trigonal Ga₃Ge₂IrMg₃ (space group P31m), substitutional tin on the germanium site, on 1 of 6 sublattice sites by GGA-PBEsol -> energy of substitution 0.35 eV
monoclinic AgMn₂Pd₆ (space group C2/m), (100) face, 8.2 Å slab by r²SCAN (remark: not the ground state) -> net magnetic moment μ 1.10 μ_B/atom
RhPtAl2 (space group Cmmm), neutral Al-on-Pt antisite, 32-atom cell by r²SCAN -> density of states within about 0.4 eV of the Fermi energy 0.314 states/eV per atom
RuRh2Co (space group P4/mmm), (110) surface, 5.6 Å film by r²SCAN -> calculated E_gap 0.00 eV
monoclinic AgAu₄Ni₄PdSr₂ (space group C2) by r²SCAN (remark: doubtful) -> mixing energy relative to Sr₂AgPdAu₈ and Sr₂AgPdNi₈ in the P6̄m2 structure 5.628 meV/atom
tetragonal Ir₈Pt (space group I4/mmm), (101) face, 10.4 Å slab by HSE -> density of states within about 0.2 eV of the Fermi energy 0.855 states/eV per atom
NaBaGaF6 (space group P312), Pb substituting for Na, 1 in 6 by HSE -> cell parameter a 5.678 Å, unit cell dimension c 5.339 Å, ⟨dNN⟩ (dopant site, 6-fold coordination) 2.562 Å, change in average atomic volume 2.173 %
rhombohedral CMn₂Zn (space group R3̄m), substitutional germanium on the carbon site, on 1 of 7 sublattice sites by HSE -> energy of substitution 1.87 eV